We ran PBEsol + Landauer transport on Ni at the symmetric Σ11 (113)[1-10] tilt GB in face-centered cubic Cu (substitutional at Cu site, 3.14 solute atoms/nm²) (remark: the same calculation in r2SCAN missed its lab check on pure metals' clean boundaries; the solute hardly binds there; the solute's site lies off the boundary plane; may not be converged) and found that its specific resistance added to the clean boundary's is 0.050 fΩ m², its specific resistance is 0.115 fΩ m², its mean electron reflection probability is 11.6 % and its Landauer conductance per area is 1.005 ×10¹⁵ S/m².